First-principles data

A (10-10)-oriented slab of Sr2LaAg6 intermetallic (approximately 14 Å in thickness, {11-20}-oriented in the parent hexagonal frame, copper in place of the outermost silver) was studied in r2SCAN (remark: doubtful), where its density of states within about 0.2 eV of the Fermi level equals 0.482 states/eV per atom. A neutral Cu interstitial in SrMgCu10 [Pmmm] (24-atom cell, from the pure elements) was studied in PET-OMAD-S (machine-learned potential), where its defect formation energy equals 0.10 eV.